DFT results

## Tl3GaTe4 (thallium gallium telluride) (No. 121)
hybrid DFT (HSE06) results
computed E_g^dir: 0.84 eV

## CaBe2Si2O7 (Pmn21)
DFT (r2SCAN) results
computed E_g^dir: 6.36 eV

## manganese orthosilicate (No. 62)
r²SCAN+U+rVV10 results
computed E_g^dir: 2.74 eV

## LuAP (No. 74)
hybrid DFT (HSE06) results
computed E_g^dir: 6.25 eV

## LiFeZnP2 (Pccm)
DFT (r2SCAN) results
computed E_g^dir: 0.77 eV

## BaLa2O4 (barium lanthanum oxide) (No. 122)
hybrid DFT (HSE06) results
computed E_g^dir: 5.00 eV

## LaYSeS2 (No. 36)
hybrid DFT (HSE06) results
computed E_g^dir: 1.92 eV

## ScCoH6 (C2/c)
DFT (r2SCAN) results
computed E_g^dir: 2.02 eV